{"formula": "PtZnGa", "sg": "P4/nmm", "xc": "DFT (r2SCAN)", "shortest Pt–Ga bond length [Å]": 2.53, "shortest Pt–Zn bond length [Å]": 2.60}
{"formula": "CoNi₆Zn₃", "sg": "P2₁/m", "xc": "DFT (r2SCAN)", "shortest Co–Ni bond length [Å]": 2.43, "NN Ni–Ni separation [Å]": 2.45, "shortest Ni–Zn bond length [Å]": 2.45}